Simulation summary

At the Boltzmann equation in r2SCAN level, ordered Sr0.25Ca0.75O (space group Pm-3m) shows a ratio of coherence conductivity κ_c to total lattice thermal conductivity κ_L at 300 K (BTE with the r2SCAN functional) of 3.00 %, an anisotropy factor κ_lat(max)/κ_lat(min) at T = 300 K from the BTE with the r2SCAN meta-GGA of 1.00, a lattice thermal conductivity along the least conductive direction at 300 K (BTE, r2SCAN) of 11.02 W/mK, a ⟨Γ/ω⟩ (phonon BTE, r2SCAN, 300 K) of 2.90 %, a κ_l,avg (300 K, phonon BTE, r2SCAN) of 11.02 W/mK and a r2SCAN orientationally averaged lattice thermal conductivity κ_lat for 20 nm grains at 300 K of 3.8 W/mK.
According to Boltzmann equation in r2SCAN, BeSiBiP (space group Cc) has a ratio of coherence conductivity κ_c to total lattice thermal conductivity κ_L at 300 K (BTE with the r2SCAN functional) of 0.08 %, an anisotropy factor κ_lat(max)/κ_lat(min) at T = 300 K from the BTE with the r2SCAN meta-GGA of 1.07, a lattice thermal conductivity along the least conductive direction at 300 K (BTE, r2SCAN) of 33.00 W/mK, a ⟨Γ/ω⟩ (phonon BTE, r2SCAN, 300 K) of 0.41 %, a κ_l,avg (300 K, phonon BTE, r2SCAN) of 33.83 W/mK and a r2SCAN orientationally averaged lattice thermal conductivity κ_lat for 20 nm grains at 300 K of 2.87 W/mK.